Computed values

We ran hybrid DFT (HSE06) on the Ge_Zr-C_O complex in monoclinic zirconia [P2_1/c] (charge +1, spin 1/2, on the O site with 4 Zr at a mean 2.21 Å, about C1 symmetry, nucleus: Zr with 7 O at 2.01 to 2.43 Å, 3.39 Å from the atom with the most spin) (remark: this charge is never the stable one; the isotropic part lacks core polarization) and found that its axial ⁹¹Zr hyperfine coupling b (A∥ = a + 2b) is -1.71 MHz. When the Sc_Hf-N_O complex in HfZrO4 (HZO) [Pc] (polar orthorhombic phase, Hf and Zr in alternate (001) planes, charge +1, spin 1/2, on the O site with 2 Hf and 1 Zr at a mean 2.11 Å, about C1 symmetry, nucleus: Zr with 6 O at 2.04 to 2.24 Å and 1 N at 2.21 Å, 2.21 Å from the atom with the most spin) is calculated with DD-PBE0 on HSE06 geometries (remark: the isotropic part lacks core polarization), the axial ⁹¹Zr hyperfine coupling b (A∥ = a + 2b) is 0.16 MHz.